DFT results

r²SCAN+rVV10 shifted to the HSE06 gap predicts that AgCuBr<sub>2</sub> (space group Cm) has a refractive index at 589 nm (at 20° from c) of 2.11, a refractive index at 589 nm (along b) of 2.16 and a refractive index at 589 nm (at 12° from a) of 2.18.